4H-silicon carbide (space group P63mc), Ta_i defect, 4H, q = +3 / PBEsol (remark: from a small supercell, whose images affect the defect strongly) / interatomic distance r between Ta and its 4th–5th closest C atoms: 2.31 Å / Ta–C stretching force constant for the 4th to 5th nearest C atoms: 4.2 eV/Å² / tantalum–silicon separation for the 2nd to 3rd closest neighbouring silicon atoms: 2.41 Å / k_stretch(Ta–Si) for the 2nd–3rd closest Si atoms to Ta: 12.7 eV/Å² / interatomic distance r between Ta and its 4th–5th closest Si atoms: 2.49 Å / Ta–Si stretching force constant for the 4th to 5th nearest Si atoms: 10.5 eV/Å²